Calculated properties

r2SCAN predicts that an O atom (bonded to 1 In and 2 Ga; to 2 In and 2 Ga without the defect; 3.39 Å from the defect) at an O vacancy holding one H (charge -1; as H on metal; the missing O was bonded to 1 In, 1 Ga and 1 Zn; nearest metals In at 2.0 Å, Zn at 2.0 Å, Ga at 2.0 Å, Ga at 3.0 Å and Zn at 3.7 Å) in reduced-density amorphous InGaZnO$_{4}$ (ρ = 4.75 g cm⁻³) (remark: not checked against measurements; a learned potential made the glass; it may ionize in a larger cell; metals trap two of the electrons, and in HSE06 such forms are almost never as stable as charge +1; without the cell's charged background, about 0.2 eV higher per unit of positive charge; with the core hole its sign may differ) has a ΔE$_{B}$(O 1s, initial state) with respect to the pristine-film O average of 0.01 eV and an initial-state chemical shift of the O 1s XPS binding energy from the same atom's defect-free value of -0.34 eV.